Computed values

Calculations on Co<sub>2</sub>P<sub>2</sub>Ti (space group I4/mmm, tetragonal) with MACE-MPA-0 (machine-learned potential) yield an elastic constant C44 of 48.69 GPa, a Poisson's ratio (Hill average) of 0.344, a longitudinal speed of sound in a polycrystal of 6.913 km/s, a transverse speed of sound in a polycrystal of 3.371 km/s and an elastic Debye temperature of 493.2 K.

Calculations on Mg<sub>4</sub>Se<sub>7</sub>TeZn<sub>4</sub> (space group P3m1, trigonal) with PET-OMat-S (machine-learned potential) yield an elastic constant C44 of 15.55 GPa, a Poisson's ratio (Hill average) of 0.324, a longitudinal speed of sound in a polycrystal of 4.176 km/s, a transverse speed of sound in a polycrystal of 2.130 km/s and an elastic Debye temperature of 239.5 K.

With MACE-MPA-0 (machine-learned potential), we obtain for Cl<sub>6</sub>In<sub>2</sub>KLa (space group R3, rhombohedral) an elastic constant C44 of 3.25 GPa, a Poisson's ratio (Hill average) of 0.405, a longitudinal speed of sound in a polycrystal of 2.339 km/s, a transverse speed of sound in a polycrystal of 0.933 km/s and an elastic Debye temperature of 94.63 K.

With SevenNet-l3i5+D3(BJ) (machine-learned potential), we obtain for In<sub>4</sub>SSe<sub>2</sub>Te (space group P3m1, trigonal) an elastic constant C44 of 6.40 GPa and a Poisson's ratio (Hill average) of 0.330.

Calculations on AsI<sub>6</sub>InLi<sub>2</sub> (space group R-3, rhombohedral) with MACE-MPA-0 (machine-learned potential) yield an elastic constant C44 of 5.64 GPa, a Poisson's ratio (Hill average) of 0.255, a longitudinal speed of sound in a polycrystal of 2.203 km/s, a transverse speed of sound in a polycrystal of 1.264 km/s and an elastic Debye temperature of 123.8 K.

With SevenNet-0 (machine-learned potential), we obtain for Cu<sub>2</sub>Se<sub>4</sub>TiZn (space group I-42m, tetragonal) an elastic constant C44 of 20.39 GPa, a Poisson's ratio (Hill average) of 0.380, a longitudinal speed of sound in a polycrystal of 3.857 km/s, a transverse speed of sound in a polycrystal of 1.697 km/s and an elastic Debye temperature of 201.4 K.

Calculations on CsGdTe<sub>2</sub> (space group P6<sub>3</sub>/mmc, hexagonal) with MACE-MPA-0 (machine-learned potential) yield an elastic constant C44 of 15.68 GPa, a Poisson's ratio (Hill average) of 0.258, a longitudinal speed of sound in a polycrystal of 2.870 km/s, a transverse speed of sound in a polycrystal of 1.640 km/s and an elastic Debye temperature of 157.0 K.

Calculations on Cd<sub>2</sub>SiTe<sub>4</sub> (space group I-42m, tetragonal) (cell parameters taken from Hg<sub>2</sub>SiTe<sub>4</sub>) with MACE-MPA-0 (machine-learned potential) yield an elastic constant C44 of 15.96 GPa, a Poisson's ratio (Hill average) of 0.275, a longitudinal speed of sound in a polycrystal of 2.613 km/s, a transverse speed of sound in a polycrystal of 1.455 km/s and an elastic Debye temperature of 146.0 K.

Calculations on Ba<sub>4</sub>FSbTe<sub>2</sub> (space group I4/mmm, tetragonal) with PET-MAD-S 1.6+D3(BJ) (machine-learned potential) yield an elastic constant C44 of 14.60 GPa, a Poisson's ratio (Hill average) of 0.216, a longitudinal speed of sound in a polycrystal of 3.345 km/s, a transverse speed of sound in a polycrystal of 2.014 km/s and an elastic Debye temperature of 193.6 K.

Calculations on Mn<sub>3</sub>NbTi<sub>2</sub> (space group P4/mmm, tetragonal) with PET-OMat-S (machine-learned potential) yield an elastic constant C44 of 46.45 GPa, a Poisson's ratio (Hill average) of 0.333, a longitudinal speed of sound in a polycrystal of 6.000 km/s, a transverse speed of sound in a polycrystal of 3.004 km/s and an elastic Debye temperature of 419.3 K.

Calculations on NiRh<sub>3</sub> (space group P6<sub>3</sub>/mmc, hexagonal) with PET-OMat-S (machine-learned potential) yield an elastic constant C44 of 61.77 GPa, a Poisson's ratio (Hill average) of 0.330, a longitudinal speed of sound in a polycrystal of 5.460 km/s, a transverse speed of sound in a polycrystal of 2.750 km/s and an elastic Debye temperature of 386.5 K.

With PET-OMat-S (machine-learned potential), we obtain for O<sub>6</sub>SrWZr (space group P312, trigonal) an elastic constant C44 of 32.40 GPa, a Poisson's ratio (Hill average) of 0.304, a longitudinal speed of sound in a polycrystal of 5.080 km/s, a transverse speed of sound in a polycrystal of 2.694 km/s and an elastic Debye temperature of 361.9 K.

Calculations on Xe (space group Fm-3m, cubic) (under an applied pressure of 4 GPa) with DFT (LDA) yield an elastic constant C44 of 17.70 GPa and a Poisson's ratio (Hill average) of 0.307.

With DFT (r2SCAN), we obtain for YV4Cu3O12 (space group Im-3) an elastic constant C44 of 103.9 GPa, a largest spin moment on one atom of 0.924 μB, a Poisson's ratio (Hill average) of 0.295, a longitudinal speed of sound in a polycrystal of 8.226 km/s, a transverse speed of sound in a polycrystal of 4.436 km/s and an elastic Debye temperature of 691.6 K.

Calculations on Cd<sub>3</sub>S<sub>3</sub>TeZn (space group P3m1, trigonal) with Stillinger-Weber (force field) yield an elastic constant C44 of 28.70 GPa, a Poisson's ratio (Hill average) of 0.295, a longitudinal speed of sound in a polycrystal of 4.714 km/s, a transverse speed of sound in a polycrystal of 2.542 km/s and an elastic Debye temperature of 287.6 K.

Calculations on LuCu6N8 (space group Fm-3m) (on the lattice of LuCu6O8) with DFT (PBEsol) yield an elastic constant C44 of 34.88 GPa, a largest spin moment on one atom of 0.265 μB, a Poisson's ratio (Hill average) of 0.401, a longitudinal speed of sound in a polycrystal of 5.378 km/s, a transverse speed of sound in a polycrystal of 2.190 km/s and an elastic Debye temperature of 315.6 K.

With AM05, we obtain for BCdMg<sub>2</sub>N<sub>3</sub> (space group P6<sub>3</sub>/mmc, hexagonal) an elastic constant C44 of 18.32 GPa, a Poisson's ratio (Hill average) of 0.373, a longitudinal speed of sound in a polycrystal of 5.981 km/s, a transverse speed of sound in a polycrystal of 2.694 km/s and an elastic Debye temperature of 376.4 K.

With PET-OMAD-S (machine-learned potential), we obtain for Ir4B (space group R-3m) an elastic constant C44 of 60.31 GPa, a Poisson's ratio (Hill average) of 0.354, a longitudinal speed of sound in a polycrystal of 4.874 km/s, a transverse speed of sound in a polycrystal of 2.317 km/s and an elastic Debye temperature of 329.8 K.

Calculations on Cu<sub>3</sub>FrS<sub>2</sub> (space group P-3m1, trigonal) with PET-MAD-S 1.6+D3(BJ) (machine-learned potential) (remark: doubtful: it relaxed to a cell whose proportions differ from the given one's by over 8%) yield an elastic constant C44 of 15.41 GPa, a Poisson's ratio (Hill average) of 0.316, a longitudinal speed of sound in a polycrystal of 2.252 km/s, a transverse speed of sound in a polycrystal of 1.168 km/s and an elastic Debye temperature of 129.5 K.

Calculations on SrAuO2 (space group R-3m) with hybrid DFT (HSE06) yield an elastic constant C44 of 2.57 GPa.

Calculations on C<sub>2</sub>Cr<sub>3</sub>HfN<sub>2</sub> (space group R-3m, rhombohedral) with DFT (r2SCAN) (remark: not the ground state; doubtful) yield an elastic constant C44 of 147.6 GPa, a Poisson's ratio (Hill average) of 0.230, a longitudinal speed of sound in a polycrystal of 7.427 km/s, a transverse speed of sound in a polycrystal of 4.396 km/s and an elastic Debye temperature of 675.5 K.

Calculations on BaCdClP (space group R3m, rhombohedral) with DFT (PBEsol) yield an elastic constant C44 of 0.75 GPa.

With MACE-MPA-0 (machine-learned potential), we obtain for CrNbP (space group P-62m, hexagonal) an elastic constant C44 of 139.6 GPa, a Poisson's ratio (Hill average) of 0.321, a longitudinal speed of sound in a polycrystal of 7.492 km/s, a transverse speed of sound in a polycrystal of 3.851 km/s and an elastic Debye temperature of 542.2 K.

With PET-OMat-S (machine-learned potential), we obtain for Be<sub>3</sub>HgS<sub>3</sub>Te (space group R3m, rhombohedral) an elastic constant C44 of 7.53 GPa, a Poisson's ratio (Hill average) of 0.327, a longitudinal speed of sound in a polycrystal of 3.817 km/s, a transverse speed of sound in a polycrystal of 1.937 km/s and an elastic Debye temperature of 241.6 K.

Calculations on Cd<sub>4</sub>SSe<sub>2</sub>Te (space group I-42m, tetragonal) with PET-OMat-S (machine-learned potential) yield an elastic constant C44 of 21.73 GPa, a Poisson's ratio (Hill average) of 0.348, a longitudinal speed of sound in a polycrystal of 3.495 km/s, a transverse speed of sound in a polycrystal of 1.687 km/s and an elastic Debye temperature of 180.9 K.

With SevenNet-0 (machine-learned potential), we obtain for ScTi2NiO6 (space group R3) an elastic constant C44 of 58.84 GPa, a Poisson's ratio (Hill average) of 0.342, a longitudinal speed of sound in a polycrystal of 7.237 km/s, a transverse speed of sound in a polycrystal of 3.547 km/s and an elastic Debye temperature of 536.5 K.

Calculations on SrFe2O6 (space group P63/mcm) with DFT (PBEsol) (remark: not the ground state) yield an elastic constant C44 of 38.57 GPa, a largest spin moment on one atom of 2.233 μB, a Poisson's ratio (Hill average) of 0.324, a longitudinal speed of sound in a polycrystal of 6.243 km/s, a transverse speed of sound in a polycrystal of 3.183 km/s and an elastic Debye temperature of 460.4 K.

Calculations on NbCd3 (space group Pm-3m) with DFT (r2SCAN) yield an elastic constant C44 of 67.04 GPa, a Poisson's ratio (Hill average) of 0.287, a longitudinal speed of sound in a polycrystal of 4.380 km/s, a transverse speed of sound in a polycrystal of 2.396 km/s and an elastic Debye temperature of 295.1 K.

Calculations on Br<sub>2</sub>ILi (space group P6<sub>3</sub>/mmc, hexagonal) with WC yield an elastic constant C44 of -2.56 GPa.

With CHGNet 0.3.0 (machine-learned potential), we obtain for AlFeO<sub>3</sub> (space group R3c, rhombohedral) (remark: not the ground state) an elastic constant C44 of 71.04 GPa, a Poisson's ratio (Hill average) of 0.294, a longitudinal speed of sound in a polycrystal of 7.481 km/s, a transverse speed of sound in a polycrystal of 4.044 km/s and an elastic Debye temperature of 632.0 K.

With MACE-MPA-0 (machine-learned potential), we obtain for BCFeZr (space group P4/nmm, tetragonal) (remark: not the ground state) an elastic constant C44 of 78.17 GPa, a Poisson's ratio (Hill average) of 0.284, a longitudinal speed of sound in a polycrystal of 6.912 km/s, a transverse speed of sound in a polycrystal of 3.796 km/s and an elastic Debye temperature of 568.0 K.

Calculations on Ru3Co4Sn2 (space group P-3m1) with PET-OMat-S (machine-learned potential) (remark: not the ground state) yield an elastic constant C44 of 35.95 GPa, a Poisson's ratio (Hill average) of 0.382, a longitudinal speed of sound in a polycrystal of 4.858 km/s, a transverse speed of sound in a polycrystal of 2.120 km/s and an elastic Debye temperature of 295.3 K.